DFT results

Formula & Space group & System & Functional & Remark & Result \\
\hline
α-cristobalite SiO$_{2}$(101) with 4.9 Q³ silanols/nm² & - & C atom (in a molecule with no bond to the surface; bonded to 3 H and C; C-C 1.52 Å) of intact adsorbed Hf(NEtMe)4, surface concentration Γ = 0.61 nm⁻² & r²SCAN ΔSCF on r²SCAN+rVV10 geometries & not checked against measurements; at best metastable, as a reacted form is lower & C 1s core-level shift (CLS) relative to the C atom with 3 H and one C as nearest neighbors in the free Hf(NEtMe)4 molecule 0.31 eV; initial-state part of the C 1s shift (relative to C bonded to 3 H and C in gaseous Hf(NEtMe)4) 0.85 eV; final-state (screening) part of the C 1s shift (relative to C bonded to 3 H and C in gaseous Hf(NEtMe)4) -0.54 eV \\
Ru(0001), with a quarter layer of O in hcp hollows (2×2) & - & C atom (in C10H9Ru; bonded to H, 2 C and Ru, and to Ru of the surface) of the adsorbed product of the step RuCp2 → C10H9Ru* + H* (RuCp2 dissociates at a C-H bond of a ring), coverage 0.99 per nm² & r²SCAN ΔSCF on r²SCAN+rVV10 geometries & not checked against measurements; the product may have lower forms & binding-energy shift ΔE$_{B}$ of the C 1s level from that of C bound to H, 2 C and Ru in gaseous Cp2Ru after addition of the adsorbate-free surface's work function φ -0.54 eV; initial-state part of the C 1s shift (relative to C bonded to H, 2 C and Ru in gaseous RuCp2, after adding the adsorbate-free surface's work function) 1.71 eV; final-state (screening) part of the C 1s shift (relative to C bonded to H, 2 C and Ru in gaseous RuCp2, after adding the adsorbate-free surface's work function) -2.25 eV \\
bare monoclinic ZrO2(-111) & - & C atom (in C2H6N; bonded to 3 H and N; C-N 1.43 Å) of reacted Zr(NMe2)4 (split into C6H18N3Zr (on O and Zr) and C2H6N (on Zr)), coverage 0.75 per nm² & PBEsol ΔSCF on r²SCAN+rVV10 geometries & not checked against measurements; other products may be lower & C 1s BE shift vs. C bonded to 3 H and N in TDMAZ vapor -0.61 eV \\
(2×1)-reconstructed Si(100) surface with each dimer atom capped by one H & - & C atom (in C5H13O2Si; bonded to 2 H and 2 C) of the adsorbed product of the step Si-H* + Si(nPr)(OMe)3 → Si-Si(nPr)(OMe)2* + MeOH, surface concentration Γ = 0.85 nm⁻² & PBEsol ΔSCF on r²SCAN+rVV10 geometries & not checked against measurements; the product may have lower forms & core-level C 1s binding-energy shift (relative to C bonded to 2 H and 2 C in gaseous Si(nPr)(OMe)3) -1.09 eV \\
bare Ir(111) & - & C atom (bonded to 3 H and N; one of 3 alike) of intact adsorbed NMe3, coverage 0.98 per nm² & PBEsol ΔSCF on r²SCAN+rVV10 geometries & not checked against measurements & core-level C 1s binding-energy shift (relative to C bonded to 3 H and N in gaseous NMe3, after adding the adsorbate-free surface's work function) -0.46 eV \\
monoclinic HfO2 & P21/c & C on O's site, charge -2, on the O site with 4 Hf at 2.14 to 2.25 Å, atom: C with 4 Hf at 2.10 to 2.15 Å and 2 O at 2.63 to 2.68 Å, part of the defect & HSE06 ΔSCF on r²SCAN geometries & such values missed their lab check & C 1s binding energy minus that of interstitial carbon in charge state +4 -12.58 eV \\
a-Al$_{2}$O$_{3}$ (7.2 OH/nm²) & - & C atom (bonded to 3 H and N; one of 6 alike) of intact adsorbed SiH(NMe2)3, surface concentration Γ = 0.90 nm⁻² & PBEsol ΔSCF on r²SCAN+rVV10 geometries & not checked against measurements; one small patch, and a learned potential made the glass; the surface is metastable, as it has a lower form & C 1s core-level shift (CLS) referenced to C with 3 H and one N as bonded neighbors in the free tris(dimethylamino)silane (3DMAS) molecule 0.08 eV \\
4H-silicon carbide & P6$_{3}$mc & substitutional P impurity at the Si site paired with a substitutional N impurity at the C site, 4H polytype, charge 0, on the C site with 4 Si at 1.88 to 1.90 Å and the Si site with 4 C at 1.88 to 1.89 Å, atom: C with 1 P at 1.81 Å and 3 Si at 1.88 to 1.91 Å, 1.8 Å from the defect & HSE06 ΔSCF on r²SCAN geometries & such values missed their lab check & C 1s BE shift referenced to the same crystallographic site in the pristine host 0.56 eV; ΔE$_{B}$(C 1s) relative to the perfect-crystal C site average 0.53 eV \\
O(2×1)/Mo(110) with threefold-hollow adsorption at θ_O = 0.5 & - & C atom (in C3H7Cl2Si; bonded to 2 H, C and Si) of reacted Si(nPr)Cl3 (split into C3H7Cl2Si (on O) and Cl (on Mo)), surface concentration Γ = 0.89 nm⁻² & PBEsol ΔSCF on r²SCAN+rVV10 geometries & not checked against measurements; other products may be lower & core-level C 1s binding-energy shift (relative to C bonded to 2 H, C and Si in gaseous Si(nPr)Cl3, after adding the adsorbate-free surface's work function) -1.01 eV \\
β-Si3N4 & P63/m & C on N's site next to C on Si's site, charge +1, on the N site with 3 Si at 1.73 Å, atom: C with 1 C at 1.68 Å, 1 N at 1.82 Å and 2 Si at 1.93 Å, part of the defect & PBEsol ΔSCF on r²SCAN geometries & such values missed their lab check & C 1s core-level binding energy shift relative to substitutional C on the Si site in charge state 0 -3.54 eV \\